Compound	Symmetry	System	Theory	Result
Nb(O2)F5	#44	-	r²SCAN+rVV10	m_e* along c 2.2 m0; electron effective mass along b 9.8 m0; electron mass parallel to the a-axis 12 m0
Hf4SnPN2	#187	119Sn Mössbauer spectrum	r2SCAN	Sn IS vs. CaSnO3 or SnO2 1.95 mm/s; electric quadrupole splitting at the tin nucleus 1.89 mm/s; electric field gradient (EFG) V_zz at tin nuclei -22.8 ×10²¹ V/m²; Sn quadrupolar asymmetry parameter η_Q 0.00
Mn3CoP4	#6	-	r2SCAN	N_3d(E_F) of Mn in states/(eV·Mn atom) 0.37; N_3d(E_F) of Co in states/(eV·Co atom) 0.30; N_3p(E_F) of P in states/(eV·P atom) 0.070
ScZrAu2	#123	-	r2SCAN	density of states at the Fermi level 0.64 per eV per atom
K2BiNpO6	#225	-	r2SCAN	E_g (r2SCAN, no SOC) 0.69 eV
CaBiO(CO3)F	#54	-	r2SCAN	electron mass parallel to the a-axis 0.36 m0; m_e* along c 0.36 m0
Sc2Zn3Ga3	#47	-	r2SCAN	per-atom electron population of the occupied Ga(4p) states 2.6; DOS-weighted average of E − E_F over occupied Ga 4p states -3.03 eV
TmMnGe	#62	-	r2SCAN	average Bader volume per Tm atom 16.2 Å³; average Bader volume per Mn atom 16.1 Å³; average Bader volume per Ge atom 25.2 Å³
CsLiB2Br8	#148	-	r²SCAN + spin-orbit coupling	band gap E_g including spin-orbit coupling (r2SCAN) 5.06 eV
Cu4O(AsO4)2	P-1	-	r²SCAN+U	per-atom electron population of the occupied Cu(3d) states 9.2; Cu 3d-band center vs. VBM (occupied states) -3.10 eV; per-atom electron population of the occupied As(4s) states 0.5; As 4s-band center vs. VBM (occupied states) -9.12 eV; per-atom electron population of the occupied As(4p) states 1.2; As 4p-band center vs. VBM (occupied states) -5.19 eV
Ba2Ir2Sn	#15	-	r2SCAN	solar absorptivity of the opaque material 52 %; daylight transmittance of a 10 nm film 26 %; width of the hyperbolic region 0.00 eV; avg. Im ε_inter for λ from 800 to 2500 nm 20
KHg2MnCl8	#2	-	r²SCAN+U+rVV10	minimum manganese–chlorine bond distance d_min 2.26 angstrom; minimum mercury–chlorine bond distance d_min 2.49 angstrom; minimum potassium–chlorine bond distance d_min 3.14 angstrom
AcGeIrO6	P-31c	-	r2SCAN	size of the spin moment per iridium atom with spin-orbit interaction included 0.80 Bohr magnetons
Na2LiCeI6	#146	-	HSE06	computed direct band gap 4.23 eV
NiPt3Si4	#11	-	r2SCAN	real relative permittivity (n² − k²) at 633 nm 8.1; imaginary dielectric function ε_2(633 nm) 14
CuGaCrO4	#91	-	HSE06	computed VBM–CBM gap 2.4 eV